Simulation summary

Crystal & Space group & System & Method & Remark & Result \\
\hline
α-alumina & R$\bar{3}$c & rhodium dopant on an aluminum site, total spin moment of 1 μB in the -1 charge state and 2 μB in the -2 charge state & HISS & this method missed its lab check & double acceptor level (-/2-) above E$_{v}$ 6.77 eV; double acceptor level (-/2-) below E$_{c}$ 2.67 eV \\
bixbyite yttrium oxide & - & tin dopant on an yttrium site, site 8a, first coordination shell 6 × O, average site–O distance 2.28 Å & r2SCAN with HSE06 band edges & the carriers may be the host's own; a charge may not be stable; the host's gap may be too narrow; this method missed its lab check & double acceptor level (-/2-) above E$_{v}$ 5.35 eV; double acceptor level (-/2-) below E$_{c}$ 0.30 eV \\
As$_{2}$Se$_{3}$ (arsenic triselenide) & C2/m & tantalum interstitial & HSE06 & a lower state may be missing; the guest may have taken a host atom's site; spin-orbit coupling matters here, and is left out; less sure for a partly filled d or f shell; this method missed its lab check & transition level (3+/-) above E$_{v}$ 0.79 eV; transition level (3+/-) below E$_{c}$ 0.23 eV \\
4H-silicon carbide & P6$_{3}$mc & indium dopant on a silicon site, ground-state configuration in each charge state & HSE06 & not checked against measurements & acceptor level (0/-) above E$_{v}$ 0.48 eV; pressure coefficient of the (0/-1) charge transition level with respect to the valence band edge 2 meV/GPa; pressure coefficient of the (0/-1) transition level relative to the conduction band, as depth below the CBM 0 meV/GPa \\
interstitial Cu in amorphous Y$_{2}$O$_{3}$ & - & mean of per-cell minimum-energy sites & r2SCAN+rVV10 on r2SCAN geometries & not checked against measurements; a learned potential made the glass & double donor level (2+/+) above E$_{v}$ 1.28 eV \\
ZrO$_{2}$ (zirconia) & Pca2$_{1}$ & palladium dopant on a zirconium site & G₀W₀@r2SCAN + r2SCAN relaxation energies & less sure for a partly filled d or f shell; a lower state may be missing; the carriers may be the host's own; a charge may not be stable; the host's gap may be too narrow; not converged with the cell's size; not checked against measurements & double donor level (2+/+) above E$_{v}$ 0.24 eV \\
zinc-blende InP & F-43m & O on P's site next to O on P's site, in its lowest form at each charge & r2SCAN & - & transition level (2+/0) above E$_{v}$ 0.37 eV; pressure coefficient of the (+2/0) charge transition level with respect to the valence band edge -45 meV/GPa; pressure coefficient of the (+2/0) transition level relative to the conduction band, as depth below the CBM 130 meV/GPa \\
isolated Au adatom on an unsupported 1T-HfS$_{2}$ monolayer & - & - & r2SCAN+rVV10 & depends on the cell's size; such values missed their lab check & acceptor level (0/-) above E$_{v}$ 1.73 eV; acceptor level (0/-) below E$_{c}$ -0.10 eV; defect level ε(0/-1) with respect to the vacuum level -4.98 eV \\
quartz (silica) & P3$_{2}$21 & silicon interstitial, ground-state configuration in each charge state & DD-r2SCAN & a doubtful state; not checked against measurements & transition level (4+/2+) above E$_{v}$ 3.94 eV \\
alpha-AlF3 & R-3c & interstitial Ru & G₀W₀@r2SCAN + r2SCAN relaxation energies & a lower state may be missing; less sure for a partly filled d or f shell; the host's gap may be too narrow; not converged with the cell's size; not checked against measurements & acceptor level (0/-) above E$_{v}$ 10.16 eV; double acceptor level (-/2-) above E$_{v}$ 12.04 eV \\
interstitial Mg in amorphous Si$_{2}$N$_{2}$O & - & mean of per-cell minimum-energy sites & r2SCAN & not checked against measurements; a learned potential made the glass; the guest binds to a flaw of the glass in some cells & transition level (2+/0) above E$_{v}$ 1.39 eV \\
an adatom of Ru on free-standing monolayer 2H-MoS2 & - & - & HSE06 & such values missed their lab check & donor level (+/0) above E$_{v}$ 1.05 eV; donor level (+/0) below E$_{c}$ 1.17 eV; defect level ε(+1/0) with respect to the vacuum level -5.33 eV; acceptor level (0/-) above E$_{v}$ 2.05 eV; acceptor level (0/-) below E$_{c}$ 0.17 eV; defect level ε(0/-1) with respect to the vacuum level -4.33 eV \\
wurtzite AlN & P63mc & C on N's site next to Li on Al's site, in its lowest form at each charge & HSE06 & not checked against measurements & double acceptor level (-/2-) above E$_{v}$ 2.27 eV; pressure coefficient of the (-1/-2) charge transition level with respect to the valence band edge 8 meV/GPa; pressure coefficient of the (-1/-2) transition level relative to the conduction band, as depth below the CBM 36 meV/GPa \\
ordered Hf$_{0.5}$Zr$_{0.5}$O$_{2}$ & P2$_{1}$ & nitrogen dopant on an oxygen site, ordered alloy, 2a site coordinated by 2 Zr, 1 Hf and 1 O at an average distance of 2.21 Å & r2SCAN with HSE06 band edges & a charge may not be stable; the host's gap may be too narrow; this method missed its lab check & triple donor level (3+/2+) above E$_{v}$ 1.44 eV; triple donor level (3+/2+) below E$_{c}$ 4.27 eV; double donor level (2+/+) above E$_{v}$ 1.61 eV; double donor level (2+/+) below E$_{c}$ 4.09 eV; donor level (+/0) above E$_{v}$ 1.66 eV; donor level (+/0) below E$_{c}$ 4.04 eV \\
ordered Ge$_{0.25}$Si$_{0.75}$ & P$\bar{4}$m2 & sodium dopant on a silicon site, ordered alloy, Wyckoff position 2g with 2 Si and 2 Ge neighbors at an average distance of 2.38 Å & G₀W₀@r2SCAN + r2SCAN relaxation energies & a charge may not be stable; a doubtful quasiparticle; not converged with the cell's size; not checked against measurements & transition level (0/2-) above E$_{v}$ 1.00 eV \\
interstitial oxygen in amorphous indium gallium zinc oxide (In:Ga:Zn = 1:3:6) & - & site that at defect charge 0 hosts a peroxo group, with three O–Zn bonds of 1.92, 1.95 and 2.24 Å from one O and two of 1.98 and 2.10 Å from the other & r2SCAN & a learned potential made the glass; not checked against measurements, and a related check on crystals missed; one site in one model; includes a lasting rearrangement of the glass & transition level (0/2-) above E$_{v}$ 0.75 eV \\